trigonal MoNbSSe3 in P3m1, substitutional As impurity at the S site (AsS), 1 in 4
functional: r2SCAN+D3(BJ)
density of states within about 0.4 eV of the Fermi level: 0.341 states/eV per atom

SrSnN2 in P4/nmm, (100) surface, 8.0 Å film
functional: DFT-PBE
ionization potential: 3.69 eV

MgZn3I8 in P-3m1
functional: rev-vdW-DF2
hole mass (harmonic mean over directions): 0.628 m_e
shear modulus (Hill average): 9.78 GPa
Young's modulus (Hill average): 25.21 GPa
elastic constant C11: 50.40 GPa
elastic constant C12: 20.84 GPa
elastic constant C13: 7.31 GPa

monoclinic ordered NiGe0.5Si0.5(010) slab in P2_1/m, 10.1 Å film
functional: DFT-PBEsol
work function: 4.76 eV

trigonal Cr2CN in P-3m1
functional: DFT-r2SCAN
magnetic moment: 0.92 μB/atom

tetragonal Si2CGe(100) slab in P-4m2, 8.7 Å film
functional: DFT-PBEsol
work function: 4.46 eV

bcc molybdenum
functional: BLYP
density of states within about 0.2 eV of the Fermi level: 0.691 states/eV per atom
mean Fermi velocity: 7.493 10⁵ m/s

monoclinic MoWS2Te2 in Cm, two-dimensional crystal, 2 layers
functional: DFT (LDA)
ionization potential: 5.23 eV